Simulation summary

## ReAl6 (Cmcm, no. 63), tin incorporated on the aluminum sublattice (Sn_{Al}) (site 2 of 3), on 1 of 24 sublattice sites
PBE results
lattice constant a: 7.650 Å
lattice constant b: 6.680 Å
lattice constant c: 9.119 Å
mean distance from the doped site to its 11 nearest neighbours: 2.939 Å
change in volume per atom: 1.654 %